DFT results

When Au3In4Bi3 (11-20) in P3m1 (film 6.7 angstroms in thickness) is calculated with PBEsol (remark: doubtful), the density of states N(E) averaged over approximately EF ± 0.2 eV is 0.275 states/eV per atom.
We ran PBEsol on Sc2Fe3Al (10-10) in P6_3/mmc (film 8.6 angstroms in thickness) and found that its average nearest-neighbor distance is 2.478 Å, its extent of the slab's atomic coordinates along the surface normal is 7.252 Å and its separation of the closest pair of atoms is 2.205 Å.
We ran r2SCAN+SOC on a chlorine atom occupying a selenium lattice site (Cl_Se) in Rh2AgSe4 in I4_1/amd (1/16 substitution) (remark: doubtful: it includes the strain energy of another functional's geometry) and found that its substitutional energy is -0.44 eV.
We ran r2SCAN on a neutral gallium-site vacancy (V_Ga) (site 5 of 5) in Y2PdGa7 in P-4m2 (30-atom host supercell) (remark: doubtful: a label or description may not fit the structure that was computed) and found that its average outward relaxation of the first-neighbor shell around the defect is -0.549 Å.
When BaRuIrGe2 in I-4m2 is calculated with r2SCAN+SOC (remark: doubtful: it includes the strain energy of another functional's geometry), the formation energy is -0.62 eV atom⁻¹.
We ran HSE06 on Y2IrNi (100) in P2_1/m (film 5.2 angstroms in thickness) and found that its WF is 2.71 eV.
When Ag5Se (10-10) in P-62m (film 13.1 angstroms in thickness) is calculated with LDA, the WF is 5.24 eV.
We ran HSE06 on MgCd3Te4 (010) in Cm (film 6.9 angstroms in thickness) and found that its conduction band minimum below the vacuum level is 3.27 eV.